Simulation summary

[r2SCAN+rVV10] 2L GaTe with parallel GaSe-type layers, sliding AbbA BccB → AbbA CaaC, site order: bottom to top, uppercase = anion (remark: not checked against measurements): change in the electrostatic potential offset (upper vacuum plateau minus lower) = 78.8 mV, switchable 2D polarization (half the absolute change in out-of-plane dipole moment per unit area) = 0.349 pC/m, interlayer binding energy = 14.49 meV Å⁻², barrier height along the sliding path = 17.73 meV per unit cell, sliding barrier per area ΔE/A = 1.240 meV Å⁻², single-layer 2D elastic constant C11 = 69.0 N/m
[optB86b-vdW] bilayer of H-MoSTe (S-Mo-Te from the bottom) sliding from AbA BcB to AbA CaC stacking, site order: bottom to top, uppercase = anion (remark: not checked against measurements; rough, as the gap is nearly or fully closed): change in the electrostatic potential offset (upper vacuum plateau minus lower) = 36.1 mV, switchable 2D polarization (half the absolute change in out-of-plane dipole moment per unit area) = 0.160 pC/m